At the PET-MAD-S 1.6 (machine-learned potential) level, Cu2Au6In (Immm) (remark: doubtful: the cell and its end members may not have kept one structure) shows an energy of mixing from Cu8In and Au8In in the I4/mmm structure of -12.04 meV/atom.